Calculated properties

HISS run on an O vacancy with added S near the interface of amorphous SiO2 on amorphous InGaZnO4, 1.2 Å into the amorphous InGaZnO4 from interface 2 (remark: one site in one model; not checked against measurements) finished: binding energy (positive if bound) relative to a free S atom (charge 0 before and after) = 4.75 eV, binding energy (positive if bound) relative to a free S atom (Fermi level at the CBM of amorphous InGaZnO4) = 4.75 eV
r²SCAN on r²SCAN+rVV10 geometries run on clean (101) face of TiO2 in the anatase structure, surface Ti atom (bonded to 4 O, and to F of the adsorbate; 0.8 Å below the adsorbate-free surface's top heavy atom) beside reacted MoF6 (split into F5Mo (on O and Ti) and F (on Ti)), 0.86 nm⁻² coverage (remark: other products may be lower; less sure, as electrons probably drifted into a level that the hole pulls down) finished: Bader charge of Ti (with the core hole, counting its charge) = 2.13 e
ωB97M(2) with measured sublimation enthalpies run on the reaction Ru(CH2CHCHCH2)(CO)3(g) + 11/2 O2(g) → Ru(s) + 7 CO2(g) + 3 H2(g) (remark: the same calculation in ωB97M-V missed its lab check) finished: reaction enthalpy at 298 K = -23.69 eV
r²SCAN run on a-InGaZnO (In:Ga:Zn = 3:1:1), In atom (neighbours O at 2.13, 2.14, 2.15, 2.18, 2.31 and 2.31 Å; nearest metal In at 3.19 Å; 4.79 Å from the defect) at an O vacancy (charge +1; the missing O was bonded to 4 In; nearest metals In at 1.9 Å, In at 2.1 Å, In at 2.3 Å, In at 2.8 Å and Zn at 3.8 Å) (remark: not checked against measurements; a learned potential made the glass; the structure isn't a minimum in HSE06; this method's Ga and In couplings were 30 to 70% too small in two measured radicals; the isotropic part lacks core polarization; this form is never the stable one in HSE06) finished: isotropic ¹¹⁵In hyperfine coupling = 58.5 MHz, principal ¹¹⁵In hyperfine value (smallest in size) = 55.7 MHz, principal ¹¹⁵In hyperfine value (middle in size) = 56.2 MHz, principal ¹¹⁵In hyperfine value (largest in size) = 63.6 MHz
ωB97M-V/SMD//B3LYP-D4 run on Ge–Si oxidation by HO2⁻(aq) in SiGe modeled as the Ge(SiH3)(OH)2-SiH3 cluster, 1 further explicit water, etchant at 1 mol/L, multistep oxidation (remark: this method missed its lab check; no saddle was found, so a constrained structure stands in for it; with so few waters the separated reactants lie too high, so the etchant seems too reactive) finished: Gibbs energy of the second transition state relative to the separated reactants (Ge-Si breaks, 25 °C) = -11.3 kJ/mol
LAK ΔSCF on r²SCAN geometries run on a-InGaZnO (In:Ga:Zn = 2:1:1), In atom (neighbours O at 2.09, 2.12, 2.21 and 2.23 Å; H at 1.74 Å; nearest metal Zn at 3.28 Å; 1.74 Å from the defect) at interstitial H (charge -1; as H on metal; nearest metals In at 1.7 Å, Zn at 2.3 Å, Ga at 3.0 Å, In at 3.4 Å and In at 3.4 Å) (remark: not checked against measurements; a learned potential made the glass; usually not the lowest form at this charge; without the cell's charged background, about 0.2 eV higher per unit of positive charge) finished: core-level In 3d binding-energy shift (relative to its element's mean in the defect-free film) = -0.54 eV
rev-vdW-DF2 with HSE06 band edges run on zinc-blende CdS in F-43m, interstitial Mo, with the pure elements as reservoirs (remark: a lower state may be missing; an unsure finite-size correction; not checked against measurements) finished: formation energy with Fermi level in mid gap = 3.23 eV, most stable charge with Fermi level in mid gap = 3 e
a collision-limit estimate on r²SCAN-D4//PBE0-D3(BJ) run on gas-phase reaction Si(allyl)(NMe2)3 → Si(NMe2)3 + allyl (remark: not checked against measurements) finished: log10 of an upper bound on the high-pressure rate constant in s⁻¹ (200 °C) = -10.5, log10 of an upper bound on the high-pressure rate constant in s⁻¹ (300 °C) = -5.1, log10 of an upper bound on the high-pressure rate constant in s⁻¹ (400 °C) = -1.4
r²SCAN run on Sb-substituted InGaZnO4 (R3m, 11.1% of the In sublattice, 1.4×10²¹ cm⁻³), Ga/Zn layer-ordered crystal, periodic neutral dopants, pristine r2SCAN cell, no SOC (remark: not checked against measurements) finished: shift of the valence band edge on doping (aligned at the host's cores) = -0.003 eV, spectral weight kept by the valence band edge = 99 %, share of the valence band edge on Sb = 0.0 %
r²SCAN with HSE06 band edges + a polaron self-interaction correction run on ferroelectric LiTaO3 in R3c, point defect In_Li (remark: a charge may not be stable) finished: zero phonon line (hole capture at charge +1) = 4.98 eV, relaxation energy (hole capture at charge +1) = 0.65 eV, mean phonon energy (hole capture at charge +1) = 89 meV, lower bound on the Huang Rhys factor (hole capture at charge +1) = 7.4, classical barrier to nonradiative capture (hole capture at charge +1) = 7.20 eV, emission width at 300 K (hole capture at charge +1) = 0.58 eV
r²SCAN+rVV10 run on bare Mo(110) surface, Co atom (bonded to 7 C, and to 4 Mo of the surface) of intact adsorbed CoCp2, 0.89 nm⁻² coverage (remark: partly dissociated, with a bond stretched by over 18%) finished: shortest bond length Co-C = 2.01 Å, longest bond length Co-C = 2.42 Å, shortest bond length Co-Mo (to the surface) = 2.53 Å, longest bond length Co-Mo (to the surface) = 3.02 Å, height above the adsorbate-free surface's top heavy atom = 2.1 Å
r²SCAN-D4//ωB97X-D3(BJ) run on the gas-phase dissociation SeHBr → SeH + Br (remark: not checked against measurements) finished: bond dissociation energy at 0 K = 2.15 eV
r²SCAN run on CuAl2 in I4/mcm, point defect He_i, helium in its most stable position, adjacent to 2 Al, with off-site displacement of host Al finished: Bader charge of He = -0.15 e, Bader volume of He = 5.9 Å³
rev-vdW-DF2//r²SCAN+rVV10 run on Si0.5Ge0.5(100) (2×1) reconstruction with one Cl on each atom of the dimers, etch step (*Si)SiCl3 + H(g) → *Si• + SiHCl3(g) (H• breaking the last Si-Si back bond; once the site has reacted with 2 Cl2), surface unit cell of 1.22 nm² (remark: r2SCAN+rVV10 missed its lab check on barriers; includes the strain of a crowded layer; one random arrangement of the alloy; semilocal DFT tends to lower or remove radicals' barriers; the saddle covers only part of the step) finished: activation barrier (from the adsorbed state) = 0.29 eV, transition-state energy (relative to the separated reactants) = 0.22 eV, overall barrier (largest rise from any state to a later one, desorption included) = 0.29 eV
HSE06 run on Li/Hf co-substituted wurtzite AlN with cation-site fractions of 12.5% Li and 25% Hf, fully relaxed, single Al30Hf12Li6N48 SQS, single domain (remark: the same calculation in r2SCAN+rVV10 missed its lab check) finished: piezoelectric constant d33 = 43.0 pm/V, piezoelectric constant d31 = -14.4 pm/V, piezoelectric constant d15 = -1.6 pm/V, piezoelectric constant d33,f of a clamped film (along c) = 20.88 pm/V
RPBE run on Al2O3 in R-3c, corundum prototype, [2-1-10] tensile test, uniaxial stress state (remark: the same calculation in r2SCAN missed its lab check; in r2SCAN an instability sets in before the peak) finished: ideal tensile strength (first peak of the true stress) = 32.7 GPa
HSE06 + Boltzmann transport with a constant relaxation time run on B2 ScRh in Pm-3m, r2SCAN-optimized geometry (remark: the same calculation in r2SCAN missed its lab check on Hall coefficients for a constant mean free path) finished: ordinary weak-field Hall coefficient at 295 K (negative if electron-like) = 4.28 ×10⁻¹⁰ m³/C
harmonic transition-state theory on r²SCAN+rVV10//rev-vdW-DF2 run on the reaction CH3C* → CH2C* + H* on Al/Ni-terminated NiAl(110) (remark: the same calculation in rev-vdW-DF2 missed its lab check on barriers) finished: log10 of the forward rate constant in s⁻¹ (200 °C) = 5.5, log10 of the forward rate constant in s⁻¹ (300 °C) = 6.7, log10 of the forward rate constant in s⁻¹ (400 °C) = 7.6, log10 of the backward rate constant in s⁻¹ (300 °C, per site at unit coverages) = 7.2
r²SCAN+rVV10 run on a free-standing (101) film of 5 cation layers cut from tetragonal (P42/nmc) Hf0.5Zr0.5O2, indexed on a 3.6 × 3.6 × 5.2 Å cell, Hf and Zr in alternate planes, with 5 H2O taken up on each face per 45 Å² cell (remark: this method missed its lab check) finished: surface energy (mean of both faces, relative to the crystal and free H2O at 0 K) = -0.56 J/m², energy change from the bare film (per H2O taken up, negative if favorable) = -1.164 eV
r²SCAN+rVV10 run on OH-terminated β-Ga2O3(010) (5.8 terminal and 5.8 bridging groups per nm²) with 1.5 HF adsorbed per nm², surface unit cell of 1.37 nm² finished: mean Bader charge (added H bonded to 1 O) = 0.64 e, mean H-O bond length (added H bonded to 1 O) = 0.979 Å
HSE06//r²SCAN+rVV10 run on single layer of MoS2 in which 11.5 S per nm² have been exchanged for F, surface unit cell of 1.40 nm² finished: shift of the vacuum level from the unmodified surface (against the potential deep in the slab) = -0.50 eV
transition-state theory on optB88-vdW//r²SCAN+rVV10 run on pristine TiN(100), MoCl5 adsorbed on a full inhibitor layer of butanal (bound by butanal → C4H7O* + ½ H2; 5.6 per nm²), 1.78 nm² supercell, gas pressure 10 Pa (remark: not checked against measurements; each molecule is taken to wait as the bound ion; the adsorbed precursor is ionized, so this holds only at about one per cell; with estimated vibrations) finished: log10 of the equilibrium fractional coverage by the intact molecule, ignoring reactions (400 °C) = -3.2
r²SCAN run on a-InGaZnO (In:Ga:Zn = 3:1:2), In atom (neighbours O at 2.12, 2.14, 2.17, 2.19, 2.25 and 2.36 Å; nearest metal Zn at 3.02 Å; 3.52 Å from the defect) at interstitial H (charge 0; as H on metal; nearest metals Zn at 1.7 Å, Zn at 1.9 Å, In at 2.7 Å, Ga at 3.1 Å and In at 3.3 Å) (remark: a learned potential made the glass; the structure isn't a minimum in HSE06; this method's Ga and In couplings were 30 to 70% too small in two measured radicals; the isotropic part lacks core polarization; this form is never the stable one in HSE06) finished: isotropic ¹¹⁵In hyperfine coupling = -29.6 MHz, principal ¹¹⁵In hyperfine value (smallest in size) = -29.0 MHz, principal ¹¹⁵In hyperfine value (middle in size) = -29.6 MHz, principal ¹¹⁵In hyperfine value (largest in size) = -30.2 MHz
transition-state theory on rev-vdW-DF2//r²SCAN+rVV10 run on pristine W(110), reaction MoF6 → MoF5* + F* at a full inhibitor layer of acetic acid (bound by AcOH → C2H3O2* + ½ H2; 7.4 per nm²), 1.48 nm² supercell, gas pressure 10 Pa (remark: not checked against measurements; a higher saddle may lie on the way; each molecule is taken to wait as the bound ion; the adsorbed precursor is ionized, so this holds only at about one per cell; the inhibitors move aside, over an unknown barrier; with estimated vibrations) finished: log10 of the rate constant of the reaction from the adsorbed state in s⁻¹ (400 °C) = -18.0
DD-RSH-CAM run on B-Nb2O5, point defect C_i (remark: a lower state may be missing; this method missed its lab check on levels) finished: emission width at 300 K (hole capture at charge +3) = 0.79 eV
HSE06 (relaxed in HSE06) run on substitutional F on the O site in amorphous Ga-Zn-O (Ga:Zn = 5:1), site: O, original coordination: 3 Ga (1.81, 1.87, 1.96 Å), Fermi level: CBM, reference states: ½F2 and ½O2 (remark: a learned potential made the glass; not checked against measurements; one site in one model) finished: formation energy (charge +1) = -0.11 eV
r²SCAN+rVV10 run on zinc-blende GaSb in F-43m, Te on Sb's site finished: Bader charge of the Te atom (defect charge +1) = -0.53 e
scalar-relativistic r²SCAN run on an isolated pair of neutral Co and Pb atoms, lowest electronic state found finished: highest occupied orbital energy (0.8 Å apart) = -5.20 eV, highest occupied orbital energy (0.9 Å apart) = -5.48 eV, highest occupied orbital energy (1 Å apart) = -5.19 eV, highest occupied orbital energy (1.1 Å apart) = -5.55 eV, highest occupied orbital energy (1.2 Å apart) = -5.15 eV, highest occupied orbital energy (1.3 Å apart) = -4.02 eV
HSE06-D3(BJ)//r²SCAN+rVV10 with a CCSD(T) cluster correction run on non-crystalline SiO2 carrying 4.1 Si-CH3 moieties per nm², etch step (*O)3Si(CH3) + HCl(g) → (*O)2SiCl(CH3) + *OH (HCl breaking the Si-O back bond), initial d(Si-O) = 1.61, 1.64, 1.66 Å and d(Si-C) = 1.84 Å at the reacting Si, 1.66 Å bond broken, cell area 1.45 nm² (remark: not checked against measurements; one patch of a glass that a learned potential made; one site of one small amorphous model) finished: adsorption energy before reaction (negative if bound) = -0.36 eV
r²SCAN+rVV10 run on Ge(001)-(2×1) with all other surface sites capped by H, reaction GeH4(g) → GeH3* + H* (dissociative adsorption) at the two atoms of one dimer (bare Ge and bare Ge), surface cell area 2.56 nm² (remark: not checked against measurements) finished: adsorption energy before reaction (negative if bound) = -0.36 eV, reaction energy (from the separated reactants to the product) = -1.84 eV
ωB97M-V/SMD//B3LYP-D4 run on reaction in which Br2 in water oxidizes the gallium–arsenic bond of the GaAs model cluster GaCl2(H2O)-AsH2, explicit solvation by 3 extra waters, 1 molar etchant, oxidation in more than one elementary step (remark: this method missed its lab check; includes the metal's uptake of water; the metal may hold too few waters) finished: Gibbs energy of the fourth transition state relative to the separated reactants (Ga-Br forms and As-Br breaks, 25 °C) = -112.3 kJ/mol, Gibbs energy of the fourth intermediate relative to the separated reactants (with the bond whole and a new group other than water on the metal after the oxidant has split, 25 °C) = -119.9 kJ/mol, Gibbs energy of the fifth intermediate relative to the separated reactants (with the bond whole and a new group other than water on the metal after the oxidant has split, 25 °C) = -144.1 kJ/mol, Gibbs energy of the sixth transition state relative to the separated reactants (As-Br forms and H transfer, 25 °C) = -119.0 kJ/mol, Gibbs energy of the sixth intermediate relative to the separated reactants (with the bond whole and a new group other than water on the metal after the oxidant has split, 25 °C) = -147.7 kJ/mol, Gibbs energy of the seventh transition state relative to the separated reactants (Ga-As breaks, 25 °C) = -130.5 kJ/mol
rev-vdW-DF2//r²SCAN+rVV10 run on hydroxylated rutile SnO2(110), with 4.7 terminal OH and 4.7 bridging OH per nm², reaction O-H* + MoO2Cl2 → O-MoO2Cl* + HCl (first ligand exchange), 1.29 nm² cell (remark: r2SCAN+rVV10 missed its lab check on barriers; sensitive to the slab's thickness) finished: activation barrier (from the adsorbed state) = 0.64 eV, transition-state energy (relative to the separated reactants) = -0.05 eV, reverse barrier (from the adsorbed products) = 0.10 eV, overall barrier (largest rise from any state to a later one, desorption included) = 0.64 eV